Calculated properties

At the PBEsol+DMFT level, a Hf-for-Nb substitution in ZrNbV2Ge2 in P4mm (sublattice concentration 1/4) shows a largest long-lived d-shell local moment in the paramagnetic state of 0.166 μ_B and a largest instantaneous d-electron local moment of 1.842 μ_B.

At the PBEsol+DMFT level, a Co-for-Cr substitution in LaCr2P2 in I4/mmm (sublattice concentration 1/10) shows a largest long-lived d-shell local moment in the paramagnetic state of 1.094 μ_B and a largest instantaneous d-electron local moment of 2.233 μ_B.

According to PBEsol+DMFT, Fe7Ni2(0001) in P-3m1 (d_slab = 14.6 Å) has a largest long-lived d-shell local moment in the paramagnetic state of 2.677 μ_B and a largest instantaneous d-electron local moment of 2.846 μ_B.

According to PBEsol+DMFT, KMnSb(100) in P4/nmm (d_slab = 4.5 Å) (remark: not the ground state) has a largest long-lived d-shell local moment in the paramagnetic state of 3.881 μ_B and a largest instantaneous d-electron local moment of 3.969 μ_B.

At the PBEsol+DMFT level, the neutral F vacancy (site 3 of 3) in InCrGaF6 in C2 (27 atoms per supercell) shows a largest long-lived d-shell local moment in the paramagnetic state of 3.941 μ_B and a largest instantaneous d-electron local moment of 3.966 μ_B.

At the PBEsol+DMFT level, a Zn substitutional in ε-elemental iron (sublattice concentration 1/36) shows a largest long-lived d-shell local moment in the paramagnetic state of 0.461 μ_B and a largest instantaneous d-electron local moment of 1.885 μ_B.

According to PBEsol+DMFT, Co3PdNi2 in P4/mmm has a largest long-lived d-shell local moment in the paramagnetic state of 1.389 μ_B, a largest instantaneous d-electron local moment of 1.791 μ_B and a quasiparticle mass enhancement of 3.314.

According to PBEsol+DMFT, TaCo4Al3(100) in I4/mmm (d_slab = 4.1 Å) has a largest long-lived d-shell local moment in the paramagnetic state of 0.339 μ_B, a largest instantaneous d-electron local moment of 1.441 μ_B and a quasiparticle mass enhancement of 1.495.